Computed values

1. adsorbate-free Ru (0001) facet, Ru atom (in C9H10O3Ru; bonded to 4 C and O, and to 2 Ru of the surface) of reacted tricarbonyl(2,3-dimethylbutadiene)ruthenium (split into C8H10O2Ru (on Ru) and CO (on Ru)), coverage 0.99 per nm²: r²SCAN ΔSCF on r²SCAN+rVV10 geometries (remark: not checked against measurements; other products may be lower; less sure for a transition metal in a compound) core-level Ru 3d5/2 binding-energy shift (relative to Ru bonded to 7 C in gaseous Ru(dmbd)(CO)3, after adding the adsorbate-free surface's work function) -2.10 eV, initial-state part of the Ru 3d5/2 shift (relative to Ru bonded to 7 C in gaseous Ru(dmbd)(CO)3, after adding the adsorbate-free surface's work function) 0.37 eV, final-state (screening) part of the Ru 3d5/2 shift (relative to Ru bonded to 7 C in gaseous Ru(dmbd)(CO)3, after adding the adsorbate-free surface's work function) -2.47 eV
2. charge-compensated wurtzite Al₀.₈₃Sc₀.₁₇N with 4.17% of the cation sites and 4.17% of the N sites vacant, stress-free, one quasi-random Al38Sc8N46 cell, uniform polarization reversal through the layered hexagonal structure: r²SCAN+rVV10 c-axis spontaneous polarization, half the polarization change on switching 103.3 μC/cm², mean anion displacement between the two polarization states, relative to the cations 0.985 Å, average effective charge carried by an anion during switching -3.00 e
3. adsorbate-free Rh (111) facet, Si atom (bonded to 2 Cl, and to 3 Rh of the surface) of intact adsorbed SiCl2, coverage 1.01 per nm²: RPBE ΔSCF on r²SCAN+rVV10 geometries (remark: not checked against measurements; at best metastable, as a reacted form is lower) Si 2p3/2 binding energy shift relative to Si bonded to 2 Cl in gas-phase SiCl₂, with the work function of the adsorbate-free surface added -3.81 eV
4. Si–N bond cleavage in Si(NH₂)₃-NHSiH₃ (silicon nitride cluster model) via acid hydrolysis with aqueous H₃O⁺, 3 further explicit waters, etchant at 1 mol/L, a second alternative to the lowest path found, associative path: DLPNO-CCSD(T)/CBS//B3LYP-D4 plus ωB97M-V/SMD solvation (remark: this method missed its lab check; ωB97M-V's Si-N barriers are far below those from measured etch rates) free energy of activation ΔG_act (25 °C, max. rise from reactants or any prior minimum) 82.0 kJ mol⁻¹
5. gaseous ZnH(hmds), name: (bis(trimethylsilyl)amido)hydridozinc: ωB97X-D3(BJ) centre-to-ligand Zn–H distance 1.525 Å, Zn-N internuclear distance 1.829 Å, θ(H–Zn–N) 180 deg
6. (O₂)_i in a-InGaZnO₄, at a site beside a void where it rests at charge 0 as a triplet O2 molecule, with O bonded to no metal, and O bonded to Zn at 2.46 Å: HISS (remark: a learned potential made the glass; not checked against measurements, and a related check on crystals missed; one site in one model) transition level (0/2-) below Ec 1.22 eV, acceptor level (0/-) below Ec 1.77 eV, double acceptor level (-/2-) below Ec 0.68 eV
7. single Ta-for-Cu substitution in the uppermost atomic plane of Cu(110): rev-vdW-DF2 (remark: this method missed its lab check on pure metals) substitutional formation energy E_form (Ta supplied by solid tantalum, Cu removed to solid copper) 2.17 eV, segregation energy E_seg with respect to the same type of site at a depth of 3.7 Å (negative if this site is favoured) 0.98 eV
8. oxygen interstitial defect in amorphous In-Ga-Zn oxide of metal composition In:Ga:Zn = 2:1:2, at a site where it rests at charge 0 as a peroxide ion, with O bonded to Ga at 1.93 Å, In at 2.32 Å, In at 2.50 Å, and O bonded to Ga at 1.99 Å, Zn at 2.05 Å: DFT-r2SCAN (remark: a learned potential made the glass; not checked against measurements, and a related check on crystals missed; a single hole may be bound too weakly; one site in one model; includes a lasting rearrangement of the glass) effective electron correlation energy (U) -0.30 eV
9. uncovered Pt(111) substrate, one impact of a neutral 14.3 eV Xe atom, incident at 45° from the normal, on a line that passes 1.71 Å from Pt at the top and 0.47 Å from Pt at the top, slab at 0 K, depths below the host's highest atom, negative above it: r²SCAN molecular dynamics (remark: one trajectory, not a mean) shortest projectile–atom distance in the 90.2 fs snapshot 2.16 Å, shortest projectile–atom distance in the 108.3 fs snapshot 2.14 Å, shortest projectile–atom distance in the 116.3 fs snapshot 2.10 Å, shortest projectile–atom distance in the 129.1 fs snapshot 2.29 Å, shortest projectile–atom distance in the 168.3 fs snapshot 3.42 Å, shortest projectile–atom distance in the 206.7 fs snapshot 4.13 Å
10. zinc-blende boron arsenide, iron atom occupying a boron lattice site (Fe_B), neutral, 1 unpaired electron: PBEsol (partly with r²SCAN force constants) + T-matrix and Boltzmann transport (remark: the same calculation in r2SCAN missed its lab check; leaves out scattering by the defect's spin or reorientation; rough, as it's largely extrapolated to long waves; rough, as its spin state depends on the k-points) κL at 300 K with 1 × 10²¹ defects/cm³ 15.2 W/mK
11. reaction Mo(Cp)* → Mo* + (Cp)* on Mo(111): r²SCAN+rVV10//rev-vdW-DF2 (remark: this method puts whole depositions too far uphill) surface reaction energy ΔE, each adsorbate in its own cell 0.59 eV
12. amorphous SiO₂ with 4.1 OH per 100 Å² of surface, reaction O-H* + InMe3 → O-InMe2* + CH4 (InMe3 = trimethylindium), 1.45 nm² cell, gas at 10 Pa: transition-state theory on HSE06-D3(BJ)//r²SCAN+rVV10 (remark: r2SCAN+rVV10 missed its lab check on sticking probabilities; one patch of a glass that a learned potential made; the slab has a lower form) Arrhenius activation energy of the reaction from the adsorbed state at 250 °C 0.11 eV, log10 of the rate constant from the adsorbed state in s⁻¹ at 250 °C 11.6, log10 kr (reverse reaction, kr in s⁻¹) at 250 °C -2.3, base-10 logarithm of the reactive sticking coefficient, 250 °C -0.2
13. GaN (gallium nitride), fluorine atom occupying a nitrogen lattice site (F_N), charge +2, C3v symmetry, atom: the defect's F, with 4 Ga as neighbours: DFT-r2SCAN largest eigenvalue of the on-site force-constant matrix (all other atoms held fixed) 3.80 eV/Å², self-force constant along the middle principal axis with the rest of the lattice frozen 3.74 eV/Å², minimum principal value of the onsite force-constant tensor Φii (all other atoms clamped) 3.56 eV/Å²
14. beta-Si3N4 [P63/m], C on Si's site next to O on N's site, charge -2, spin 1/2, on the N site with 3 Si at a mean 1.74 Å, about C1 symmetry, nucleus: N with 1 C at 1.46 Å and 2 Si at 1.74 Å, 1.46 Å from the atom with the most spin: r²SCAN on HSE06 geometries (remark: in a test radical the isotropic part was over 25% off the all-electron value) ¹⁴N isotropic hyperfine coupling constant 1.55 MHz, b(¹⁴N) in A∥ = a + 2b 3.62 MHz
15. 4H-silicon carbide, carbon divacancy (V_C–V_C), 4H polytype, charge 0, on the C site with 4 Si at 1.89 Å, atom: C with 4 Si at 1.87 to 1.93 Å, 3.0 Å from the defect: PBEsol ΔSCF on r²SCAN geometries (remark: such values missed their lab check) C 1s binding energy shift with respect to the corresponding site in the pristine bulk 0.20 eV, C 1s core-level binding energy shift relative to the average over C sites in the perfect crystal 0.22 eV
16. hydroxylated monoclinic ZrO2(-111), with 4.5 bridging OH per nm², MoO2Cl2 adsorbed, 1.33 nm² cell, gas at 10 Pa: transition-state theory on ωB97M-V//r²SCAN+rVV10 (remark: not checked against measurements; includes a rearrangement of the surface) log10(equilibrium coverage) of the molecularly adsorbed species at 250 °C, as a fraction of sites and with reactions neglected 0.0
17. the reaction Si3H8* → SiH3SiH2SiH2* + H* on Si-terminated tetragonal MoSi2(112) precovered with 12.1 O per nm², 1.24 nm² cell: RPBE//rev-vdW-DF2 (remark: the surface itself rearranges; the layer has a lower arrangement that the search missed; may include a further rebuilding of the surface; the saddle is mainly another motion than the bond's breaking; the reactant is unbound in this method, so this means little) activation energy (Ea) relative to the adsorbed reactant state 0.91 eV
18. the gas-phase dissociation SiF2ClBr⁻ → SiF2Cl + Br⁻: ωB97M-V//ωB97X-D3(BJ) (remark: not checked against measurements) D(0 K) 1.59 eV
19. an extra Nb atom in amorphous Ru50Ta50, relaxed from the largest voids, mean over sites: PBEsol on r²SCAN geometries (remark: the same calculation in r2SCAN missed its lab check; a learned potential made the glass; other atoms move most in some hops; single hops understate the barrier to diffusion) lowest hopping barrier (single jump) 1.45 eV
20. added Ir atom in a-SiN:H (H content 20 at.%), mean over cells' lowest sites: r²SCAN+rVV10 on r²SCAN geometries (remark: not checked against measurements; the glass is a bond-switching model) transition level (+/-) above Ev 1.64 eV
21. the reaction SiH2N(CH3)2* → SiHN(CH3)2* + H* on Si-terminated TiSi(210) (axes b < c < a): rev-vdW-DF2 (remark: this method missed its lab check) activation energy (Ea) relative to the adsorbed reactant state 0.29 eV
22. InLaRh [P-62m, no. 189], r2SCAN structure: LAK + Boltzmann transport with a constant mean free path (remark: the same calculation in r2SCAN missed its lab check; a component's sign depends on the scattering that is assumed) weak-field ordinary Hall coefficient at 295 K with the magnetic field along the a axis -1.14 ×10⁻¹⁰ m³/C, ordinary weak-field Hall coefficient at 295 K with the field along the c axis (negative for electron-like carriers) 1.50 ×10⁻¹⁰ m³/C, ordinary RH at 295 K (low-field limit, directional average, negative if electron-like) -0.259 ×10⁻¹⁰ m³/C
23. Be + B system (two neutral atoms in free space), lowest electronic state found, spin-unrestricted: scalar-relativistic r²SCAN expectation value of the total spin-squared operator S² at r = 0.25 Å 0.76, expectation value of the total spin-squared operator S² at r = 0.3 Å 0.76, expectation value of the total spin-squared operator S² at r = 0.35 Å 0.76, expectation value of the total spin-squared operator S² at r = 0.4 Å 0.76, expectation value of the total spin-squared operator S² at r = 0.45 Å 0.76, expectation value of the total spin-squared operator S² at r = 0.5 Å 0.76
24. gaseous FeCpCl(CO)⁺, quartet, cation of: carbonylchloro(cyclopentadienyl)iron: ωB97X-D3(BJ) Cl Hirshfeld spin population 0.25, Hirshfeld spin population on the carbonyl ligand 0.01